Simulation summary

We ran r2SCAN on an O atom (bonded to 2 Ga and 1 Zn; 2.58 Å from the defect) at an O vacancy (charge +2; the missing O was bonded to 2 In, 1 Ga and 1 Zn; nearest metals In at 2.3 Å, Zn at 2.5 Å, In at 3.0 Å, Ga at 3.3 Å and Ga at 3.4 Å) in amorphous InGaZnO$_{4}$ quenched at 270 K/ps (remark: not checked against measurements; a learned potential made the glass; includes a lasting rearrangement of the glass; without the cell's charged background, about 0.2 eV higher per unit of positive charge; with the core hole its sign may differ) and found that its initial-state O 1s binding-energy shift (relative to its element's mean in the defect-free film) is 0.21 eV and its initial-state O 1s binding-energy shift (relative to the same atom without the defect) is 0.15 eV.